Simulation summary

At the transition-state theory on rev-vdW-DF2//r²SCAN+rVV10 level, the reaction Ru(acac)2(CO)2 → Ru(acac)2(CO)* + CO* (Ru(acac)2(CO)2 = bis(acetylacetonato)dicarbonylruthenium) at a full inhibitor layer of acetylacetone (enol) (bound by Hacac → C5H7O2* + ½ H2; 2.5 per nm²) on bare Ru(0001) (1.57 nm² cell, gas at 10 Pa) (remark: not checked against measurements; a higher saddle may lie on the way; from a constrained structure, not a true saddle; with estimated vibrations) shows a kB T² d ln k/dT for the reaction from the adsorbed state at 250 °C of 1.40 eV, a log10 of the rate constant from the adsorbed state in s⁻¹ at 250 °C of -0.4 and a log10 of the site-normalized forward reaction rate in s⁻¹ at 250 °C, treating the reaction as irreversible of -9.4.

At the transition-state theory on rev-vdW-DF2//r²SCAN+rVV10 level, the reaction Ru(EtCp)* + H2 → RuH* + EtCpH on amorphous HfO2 with 6.7 OH per nm², carrying the product of O-H* + Ru(EtCp)(dmpd) → O-Ru(EtCp)* + Hdmpd (1.19 nm² cell, gas at 10 Pa) (remark: not checked against measurements; from a constrained structure, not a true saddle; one patch of a glass that a learned potential made; the reference surface relaxed to a lower form; with estimated vibrations) shows a kB T² d ln k/dT for the reaction from the adsorbed state at 250 °C of 0.63 eV, a log10 of the rate constant from the adsorbed state in s⁻¹ at 250 °C of 6.8 and a log10 of the reaction probability per surface collision at 250 °C of -25.6.

According to transition-state theory on r²SCAN+rVV10, the reaction Ru(EtCp)* + H2 → RuH(EtCp)* + H* (with that H on an atom that held the fragment) on amorphous WO3 with 4.1 OH per nm² (a model of tungsten's native oxide), carrying the product of O-H* + Ru(EtCp)(NC4H4) → O-Ru(EtCp)* + pyrrole (1.46 nm² cell, gas at 10 Pa) (remark: not checked against measurements; includes a rearrangement of the surface; one patch of a glass that a learned potential made; the reference surface relaxed to a lower form) has a kB T² d ln k/dT for the reaction from the adsorbed state at 250 °C of 1.31 eV, a log₁₀ of the Arrhenius prefactor for the surface reaction starting from the adsorbed state, in s⁻¹, at 250 °C of 13.1, a log10 of the rate constant from the adsorbed state in s⁻¹ at 250 °C of 0.4 and a log10 of the site-normalized forward reaction rate in s⁻¹ at 250 °C, treating the reaction as irreversible of -6.2.

According to transition-state theory on rev-vdW-DF2//r²SCAN+rVV10, the reaction MoOCl(μ-O)* + H2 → MoHO(μ-O)* + HCl on Si(100)-(2×1), with one H on each dimer atom, carrying the product of Si-H* + MoO2Cl2 → Si-MoO2Cl* + HCl (with one of its O inserted into a bond of the surface) (1.18 nm² cell, gas at 10 Pa) (remark: not checked against measurements; a barrierless path may exist; a lower path may exist; a spin crossing wasn't calculated; the precursor's own reaction is doubtful) has a kB T² d ln k/dT for the reaction from the adsorbed state at 250 °C of 1.36 eV, a log10 of the rate constant from the adsorbed state in s⁻¹ at 250 °C of 0.5 and a log10 of the reverse rate constant in s⁻¹ at 250 °C of 11.2.